unsupported (001) nanosheet comprising 12 cationic layers of orthorhombic Pca21-HfO₂, polar axis along c, 2 H₂O adsorbed on each surface and 1 H⁺ transferred from the positive to the negative surface per 26 Å² cell; r2SCAN+rVV10 (remark: not checked against measurements); avg. O bond length (O CN = 2, positive polar face): 2.01 Å; average net atomic charge (Bader) of oxygen with 2 cation neighbors at the polarization's positive face: -1.30 e; mean metal–OH distance for OH bonded to 2 metal atoms at the positive polar face: 2.16 Å; average Bader charge of OH coordinated to 2 cations on the positively polarized surface: -0.68 e
unsupported (100) nanosheet comprising 2 cationic layers of orthorhombic Pca21-ZrO₂, polar along c, both faces bare; r2SCAN+rVV10 (remark: not checked against measurements; the film left that phase as it relaxed, and what it became depends on the search); average bond length d_avg of surface O coordinated to 2 metal atoms: 2.01 Å; average net atomic charge (Bader) of surface oxygen with 2 cation neighbors: -1.30 e
unsupported (100) nanosheet comprising 8 cationic layers of orthorhombic Pca21-Hf₀.₅Zr₀.₅O₂, P ∥ c, alternating Hf/Zr planes, 2 H₂O(ads)/26 Å² on each face; r2SCAN+rVV10 (remark: not checked against measurements); avg. O bond length (O CN = 2, positive polar face): 2.01 Å; average net atomic charge (Bader) of oxygen with 2 cation neighbors at the polarization's positive face: -1.27 e; avg. O bond length (O CN = 3, positive polar face): 2.13 Å; average net atomic charge (Bader) of oxygen with 3 cation neighbors at the polarization's positive face: -1.34 e; mean metal–OH distance for OH bonded to 2 metal atoms at the positive polar face: 2.20 Å; average Bader charge of OH coordinated to 2 cations on the positively polarized surface: -0.70 e